When the CF(OH) + H3C–SiH3 insertion reaction is calculated with CCSD(T) (PySCF, jul-cc-pV(D+d)Z), the energy barrier of the insertion reaction is 118.02 kJ/mol, the product energy relative to separated reactants is -177.21 kJ/mol and the singlet–triplet splitting of the attacking species is 228.83 kJ/mol. We ran MP2 (Psi4) on the B(OH) + H3C–SnH3 insertion reaction and found that its energy barrier of the insertion reaction is 95.39 kJ/mol, its product energy relative to separated reactants is -245.42 kJ/mol and its singlet–triplet splitting of the attacking species is 270.87 kJ/mol. When the GaCl + H3Si–SiH2Cl insertion reaction is calculated with OrbMol (a learned potential, on PBE0 structures), the energy barrier of the insertion reaction is 154.29 kJ/mol, the product energy relative to separated reactants is -21.80 kJ/mol and the singlet–triplet splitting of the attacking species is 137.38 kJ/mol. We ran CCSD(T) at the basis limit on the BF + H3Si–SiH2SiH3 insertion reaction and found that its energy barrier of the insertion reaction is 102.84 kJ/mol, its product energy relative to separated reactants is -136.24 kJ/mol and its singlet–triplet splitting of the attacking species is 352.78 kJ/mol. When the BCl + H3Si–SiCl3 insertion reaction is calculated with ωB97M-V (PySCF), the energy barrier of the insertion reaction is 39.86 kJ/mol, the product energy relative to separated reactants is -222.68 kJ/mol and the singlet–triplet splitting of the attacking species is 253.31 kJ/mol. When the Al(NH2) + H3C–SiH3 insertion reaction is calculated with OrbMol (a learned potential, on PBE0 structures), the energy barrier of the insertion reaction is 160.59 kJ/mol, the product energy relative to separated reactants is -87.18 kJ/mol and the singlet–triplet splitting of the attacking species is 130.87 kJ/mol. When the GeH2 + H3Si–SiH3 insertion reaction is calculated with HSE06 (Psi4), the energy barrier of the insertion reaction is 5.44 kJ/mol, the product energy relative to separated reactants is -178.50 kJ/mol and the singlet–triplet splitting of the attacking species is 104.18 kJ/mol. When the insertion of AlCl into H3Si-SnH3 is calculated with r2SCAN (Psi4), the energy barrier of the insertion reaction is 50.85 kJ/mol, the product energy relative to separated reactants is -94.67 kJ/mol and the singlet–triplet splitting of the attacking species is 251.22 kJ/mol. We ran r2SCAN (PySCF) on the CCl(SH) + H3C–GeH3 insertion reaction and found that its energy barrier of the insertion reaction is 81.59 kJ/mol, its product energy relative to separated reactants is -236.21 kJ/mol and its singlet–triplet splitting of the attacking species is 62.53 kJ/mol. When the Al(SH) + H3Si–SnH3 insertion reaction is calculated with HSE06 (Psi4), the energy barrier of the insertion reaction is 50.19 kJ/mol, the product energy relative to separated reactants is -112.77 kJ/mol and the singlet–triplet splitting of the attacking species is 209.19 kJ/mol. We ran OrbMol (a learned potential, on PBE0 structures) on the CHF + H3C–SiH3 insertion reaction and found that its energy barrier of the insertion reaction is 17.68 kJ/mol, its product energy relative to separated reactants is -324.17 kJ/mol and its singlet–triplet splitting of the attacking species is 65.71 kJ/mol. When the B(OH) + H3Si–SiH3 insertion reaction is calculated with CCSD(T) at the basis limit, the energy barrier of the insertion reaction is 74.84 kJ/mol, the product energy relative to separated reactants is -168.29 kJ/mol and the singlet–triplet splitting of the attacking species is 299.75 kJ/mol.